Simulation summary

- O vacancy near the amorphous SiO2/amorphous InGaZnO4 interface, within non-crystalline InGaZnO4, 3.1 Å from interface no. 2: TASK (remark: one site in one model; a metastable level in HSE06; the glass itself may hold the carrier; the same calculation in HSE06 missed its lab check) E(+1/0) − E_V, with E_V of amorphous InGaZnO4 1.55 eV